Formula, Symmetry, Case, Method, ²⁷Al nuclear quadrupole coupling constant (NQCC) [MHz], Integrated spin magnetization in the atom's Voronoi volume [electrons]
wurtzite AlN, -, "Au-on-Al substitution, charge -1, spin 1/2, about C3v symmetry, nucleus: Al with 4 N at 1.86 to 1.91 Å, 3.11 Å from the atom with the most spin, mean of 3 alike", DD-PBE0 on HSE06 geometries, 4.07, 0.001
α-Al2O3, R-3c, "C on Al's site next to F on O's site, charge +3, spin 1/2, about C1 symmetry, nucleus: Al with 5 O at 1.80 to 1.92 Å, 1.9 Å from the atom with the most spin", PBEsol on HSE06 geometries, -4.77, -0.002